Simulation summary

Within PET-OMat-S (machine-learned potential), MgCd2Zn3O6 (Cm) is found to have a bulk modulus of 111 GPa. CGe3 (P3m1, trigonal) was studied in PET-OMat-S (machine-learned potential), where its bulk modulus equals 82 GPa. Si3Ge5 (P-43m) was studied in PET-OMAD-S (machine-learned potential), where its bulk modulus equals 72 GPa. Within GGA-PBE, W2MoN3 (Cm) is found to have a bulk modulus of 360 GPa. Within PET-OMat-S (machine-learned potential), AlIn3Pt2 (Cmmm, orthorhombic) is found to have a bulk modulus of 91 GPa. Within PET-OMAD-S (machine-learned potential), Ge3As4 (P-43m) is found to have a bulk modulus of 45 GPa. Within PET-OMAD-S (machine-learned potential), Al8LaY3 (P-4m2, tetragonal) is found to have a bulk modulus of 72 GPa. Within EAM (force field), Fe2Ni9Pt (P-3m1, trigonal) is found to have a bulk modulus of 182 GPa. Within PET-OMat-S (machine-learned potential), 3C-SiC (F-43m) is found to have a bulk modulus of 211 GPa. In experiments on SiC (F-43m), the bulk modulus is 224 GPa (β (cubic)). Within GGA-PBEsol, Ga2LiNaTe4 (I-4, tetragonal) is found to have a bulk modulus of 27 GPa. GeSi2C2Sn (P3m1) was studied in PET-MAD-S 1.6 (machine-learned potential), where its bulk modulus equals 124 GPa. Co2NiRh (Pmm2, orthorhombic) was studied in PET-OMat-S (machine-learned potential), where its bulk modulus equals 155 GPa. Within Stillinger-Weber (force field), Zn3CdSe2STe (Pmm2) is found to have a bulk modulus of 72 GPa. Within PET-OMat-S+D3(BJ) (machine-learned potential), S6Se3TeZn10 (P1, triclinic) is found to have a bulk modulus of 68 GPa. FeNiPdPt (Pmmm, orthorhombic) was studied in MACE-MPA-0 (machine-learned potential), where its bulk modulus equals 193 GPa. Pb4S2SeTe (R3m, rhombohedral) was studied in GGA-PBE, where its bulk modulus equals 47 GPa.